First-principles data

| compound | space group | functional | plasma energy [eV] | √⟨v_F²⟩ [×10⁵ m/s] | bulk resistivity × electron mean free path [×10⁻¹⁶ Ω m²] | minimum plasma frequency [eV] | largest principal plasma frequency [eV] | best-axis ρλ [×10⁻¹⁶ Ω m²] |
|---|---|---|---|---|---|---|---|---|
| ScMg3Cu8 | R3m | r2SCAN | 5.00 | 4.82 | 11.1 | 4.69 | 5.58 | 9.64 |
| V11FeB8 | P2/m, no. 10 | r2SCAN | 3.06 | 3.12 | 18.1 | 2.53 | 3.57 | 13.6 |
| Hf2MnSi2 | C2/m | r2SCAN | 2.04 | 2.13 | 29.6 | 1.51 | 2.37 | 23.1 |
| PrNiIn4 | Cmcm, no. 63 | r2SCAN | 4.08 | 6.22 | 20.1 | 3.10 | 4.74 | 15.6 |
| ScHfIn2 | P4/mmm, no. 123 | r2SCAN | 4.14 | 5.24 | 16.0 | 2.41 | 4.78 | 12.3 |
| La2Cu2AsO2Te | P4mm | r2SCAN | 2.36 | 4.42 | 39.6 | 0.45 | 2.87 | 26.9 |
| Sr2IrPt3As4 | P-4m2 | r2SCAN | 3.78 | 4.06 | 16.1 | 2.43 | 4.30 | 12.2 |
| Hf8AgZn3 | P4/mmm, no. 123 | r2SCAN | 3.43 | 3.90 | 17.5 | 1.87 | 3.98 | 13.1 |
| ZrTi6Sb6 | P6/mmm, no. 191 | r2SCAN | 2.81 | 3.88 | 26.1 | 2.71 | 2.99 | 26.0 |
| ICl5 | Pm | r2SCAN+rVV10 | 2.05 | 4.23 | 63.5 | 0.12 | 3.32 | 30.0 |
| Ca8Rh2Au | Cm, no. 8 | r2SCAN | 2.21 | 3.25 | 34.8 | 2.01 | 2.50 | 27.3 |
| Pd6Ag5Te | Immm | r2SCAN | 4.03 | 5.93 | 19.0 | 3.65 | 4.54 | 16.2 |